Computed values

Within r2SCAN+rVV10, 1T-titanium(IV) sulfide (P3̄m1, no. 164) (-1% [112̄0] uniaxial strain) is found to have a strain energy of 1.035 meV atom⁻¹ and a uniaxial tensile stress (negative in compression) of -1.468 GPa.